HISS gives a H_i-V_Si pair in 4H-SiC (hexagonal Si site, spin moment 1 μB in charge state 0 and 2 μB in charge state -1) (remark: may be a broken-symmetry spin state; the spin is unsure; such barriers missed their lab check, and real ones can be far lower) a Marcus capture barrier (electron capture at charge 0) of 1.27 eV, a classical capture barrier from the configuration-coordinate curves (hole capture at charge -1) of 1.50 eV and a Marcus capture barrier (hole capture at charge -1) of 1.75 eV.